First-principles data

## an isolated pair of neutral Cu and Ga atoms, lowest electronic state found, relative to the separate atoms
scalar-relativistic MP2 results
remark: not checked against measurements; less sure, as one determinant describes the pair poorly
interaction potential at an internuclear distance of 0.7 Å: 453.8 eV
interaction potential at an internuclear distance of 0.9 Å: 164.0 eV
interaction potential at an internuclear distance of 1 Å: 97.73 eV

## gaseous Ir(acac)(CO), name: (acetylacetonato)(carbonyl)iridium
binary-encounter-Bethe (BEB) theory on Hartree-Fock orbitals with an ωB97M-V threshold results
remark: not checked against measurements; Hartree-Fock's electronic state may differ from DFT's
σ_ion (total, electron impact, 50 eV): 20.6 Å²
σ_ion (total, electron impact, 70 eV): 22.3 Å²
σ_ion (total, electron impact, 100 eV): 22.2 Å²
σ_ion (total, electron impact, 200 eV): 18.3 Å²
σ_ion (total, electron impact, 500 eV): 11.1 Å²
σ_ion (total, electron impact, 1000 eV): 6.83 Å²

## bare monoclinic HfO2(001), ordered monolayer of the alcohol C8H18O (R-OH → RO* + H*, R = octyl, H* on a surface anion)
optB88-vdW on rev-vdW-DF2 geometries results
remark: this kind of calculation missed its lab check
packing density with the lower energy per molecule (2.53 vs. 3.79): 2.53 molecules/nm²

## RuCl(CO)₃(ads) → RuCl(CO)₂(ads) + CO(ads) on RuAl(100) with Al termination
rev-vdW-DF2 results
remark: the saddle has no imaginary mode on a rigid slab
Ru–C distance in the transition state, breaking bond: 3.02 Å
total net Bader charge of the adsorbed species in the TS geometry: -3.27 e
ZPE correction to the forward barrier: -0.01 eV

## benzene adsorbed on amorphous SiO2 with 4.1 F per nm², undissociated, 0.69 molecules/nm²
r2SCAN+rVV10 results
remark: not checked against measurements; one small patch, and a learned potential made the glass; the surface is metastable, as it has a lower form
electronic adsorption energy ΔE_ads, exothermic negative: -0.52 eV

## H interstitial in amorphous In-Ga-O (In:Ga = 1:2), defect charge -1, Ga–H bond of 1.57 Å, H to nearest O 2.39 Å
r2SCAN meta-GGA results
remark: a learned potential made the glass; this method's wavenumbers just missed their lab check
highest-frequency H vibrational mode (harmonic): 1912 cm-1
net charge on H by Bader partitioning: -0.45 e

## reaction O2* → 2 O* on Mo/N-terminated β-Mo2N(001)
harmonic transition-state theory on RPBE//rev-vdW-DF2 results
remark: it probably has a faster way to split; no saddle, as the path falls straight to the products; a reactant or product has no intact minimum
log10 of the backward rate constant in site⁻¹ s⁻¹ at 300 °C and unit coverages: -17.1

## Al (Fm-3m), Co_Al + O_i defect complex, supercell of 108 sites, d_pair = 2.10 Å, no host neighbors in common, CN(O–Al) = 3
r2SCAN meta-GGA results
remark: not checked against measurements; too high if the lone guest has a lower state with a moment
E_bind (> 0 attractive, < 0 repulsive): -0.332 eV

## Ni2Zn3Ge (Fd-3m), r2SCAN structure
r2SCAN meta-GGA results
average Fermi velocity: 6.30 ×10⁵ m/s

## amorphous InGaZnO₄ cooled from the melt at 3 K/ps, Zn atom (bonded to 4 O; 3.53 Å from the defect) at interstitial H (charge +1; as a hydroxyl; nearest metals In at 2.6 Å, Zn at 2.6 Å, In at 2.6 Å, Ga at 2.7 Å and Zn at 2.9 Å)
r2SCAN meta-GGA results
remark: not checked against measurements; a learned potential made the glass; includes a lasting rearrangement of the glass; without the cell's charged background, about 0.2 eV higher per unit of positive charge; with the core hole its sign may differ
initial-state Zn 1s core-level shift (CLS) from the mean Zn binding energy in the defect-free film: -0.37 eV
initial-state Zn 1s core-level binding energy shift relative to the same atom in the defect-free structure: -0.06 eV

## zinc-blende AlP, Ge substituting for P, N_defect = 1e20 cm^-3, charge state -1, free-carrier scattering omitted
r2SCAN + T-matrix and Boltzmann transport results
remark: this method missed its lab check on dopants that give free carriers; the defect's scattering is probably a little low
κ_lat(200 K): 83.9 W/mK
κ_lat(400 K): 45.0 W/mK
κ_lat(600 K): 31.2 W/mK

## bare Si0.5Ge0.5(100), with buckled dimers (p(2×2)), recoil ejection of Ge from the surface, kick along the outward normal to the Ge atom, which has 1 Ge-Ge and 2 Ge-Si bonds to the surface and lies 0.01 Å below the highest atom, 1.22 nm² cell at 0 K, one trajectory after a recoil of 7.778 eV
r2SCAN molecular dynamics results
peak magnitude of the restoring force acting on the Ge recoil: 3.32 eV/Å
vertical distance risen by Ge at the point of strongest force: 1.12 Å
polar ejection angle θ as the Ge clears the surface: 54 deg
parallel kinetic energy E∥ of Ge on clearing the surface: 0.58 eV
E_kin of the slab at the instant the ejected Ge clears the surface: 0.62 eV
largest substrate-atom displacement u_max at the instant the emitted Ge gets clear: 0.88 Å